Calculated properties

According to r²SCAN+rVV10, B4O3N2 (P1) has a formation energy of -2.01 eV per atom. At the r²SCAN+rVV10 level, Zn₆Ga₂Sb₄Te₅ (P2₁) shows a formation energy of -0.33 eV per atom. According to HSEsol, cesium copper hafnium selenide (CsCuHfSe₃) (Cmcm) has a formation energy of -1.32 eV per atom. According to r²SCAN+U, CdMn₃Sb₄O₁₄ (P3₁21) has a formation energy of -1.75 eV per atom. According to r2SCAN, NaMg₅CdInO₈ (Immm) has a formation energy of -2.41 eV per atom. At the r2SCAN level, Hf₄NbOsBi₂ intermetallic (I4/mcm) shows a formation energy of -0.30 eV per atom. According to HSE06, K3CuSn2Si2 (Pmmn) has a formation energy of -0.12 eV per atom. According to HSEsol, chalcopyrite ZnSiSb₂ has a formation energy of -0.02 eV per atom. According to r2SCAN, CaNiIn2 (Cmcm) has a formation energy of -0.44 eV per atom. At the rev-vdW-DF2 level, Cs₂Au₃ intermetallic (Immm) shows a formation energy of -0.33 eV per atom. At the r2SCAN level, ordered BeSe₀.₂S₀.₈ (I-4m2) shows a formation energy of -1.16 eV per atom. According to r2SCAN, zinc beryllium selenide (ZnBe₂Se₃) (Imm2) has a formation energy of -0.90 eV per atom. At the r2SCAN level, CaSi₇As₂ (Amm2) shows a formation energy of -0.21 eV per atom. At the r2SCAN level, Rb₂GaAlSn₄ intermetallic (P2₁) shows a formation energy of -0.17 eV per atom. At the HSE06 level, Tl₂Sr₂Pb₂Mg₃Ge₄S₁₆ (I-42d) shows a formation energy of -0.97 eV per atom. At the r²SCAN+rVV10 level, tantalum vanadium sulfide (TaV₂S₆) (P2₁/m) shows a formation energy of -1.13 eV per atom. At the r2SCAN level, CdZnSn₂GeTe₃Se₂ (P3m1) shows a formation energy of -0.39 eV per atom. At the r2SCAN level, magnesium zinc sulfide (Mg₂ZnS₃) (Imm2) shows a formation energy of -1.42 eV per atom. At the r2SCAN level, Mo2IrB6 (Cmcm) shows a formation energy of -0.37 eV per atom. At the HSE06 level, HfOS (P213) shows a formation energy of -2.70 eV per atom. According to r2SCAN, AlB2-type MnB2 (P6/mmm) has a formation energy of -0.34 eV per atom. When MnB2 (P6/mmm) is measured, the formation enthalpy is -94.1 kJ/mol (hexagonal, 298.15 K). At the r²SCAN+U level, titanium tantalum vanadium oxide (TiTaVO₆) (P4₂nm) shows a formation energy of -3.07 eV per atom. At the HSE06 level, HgCd₃Sb₃As₂P₃ (P2₁) shows a formation energy of -0.05 eV per atom. At the r2SCAN level, CdGaAsSe (P3m1) shows a formation energy of -0.56 eV per atom.